Computed values

Q: What does r²SCAN+rVV10 give for one C atom on free-standing monolayer 1H-WS2 with two S vacancies, one in each face and as close as they can be (remark: bonds of the sheet break open; only between two bound sites, not for getting free; leaving the opening costs more)?
A: The ZPE correction to E_a for passing through the sheet, from the adsorbed configuration is -0.02 eV.

Task: estimate the r²SCAN+rVV10 result for one Se atom on free-standing monolayer h-BN with a 21.8° tilt grain boundary of pentagons and heptagons containing B–B bonds (the relaxed defect's two sides differ, and one is called the upper) (remark: bonds of the sheet break open; the atom probably desorbs more easily than it passes).
Answer: zero-point correction to the barrier to pass through the sheet from where it lands (from above) 0.00 eV